First-principles data

compound  space group  system  method  wire grid polarizer contrast ratio at 238 nm [dB]  optical transmission through the wire-grid polarizer (WGP) at 238 nm [%]
ScTaNbO$_2$N$_3$  Cmc2$_1$, No. 36  gap: HSE06, wavelength: 238, period: 100, width: 30, height: 150  Meep, on r2SCAN with the gap of HSE06  42.6  40